ordered Sr2SBr0.5Cl1.5 [#8]
functional: r2SCAN meta-GGA
frequency of the lowest Γ-point optical mode (negative values denote imaginary frequencies): 63.70 cm-1
direction-averaged optical dielectric constant: 3.139
polarization-averaged long-wavelength refractive index: 1.772

PtCoO2 [#166]
functional: DFT (PBEsol)
volume per atom: 10 A^3/atom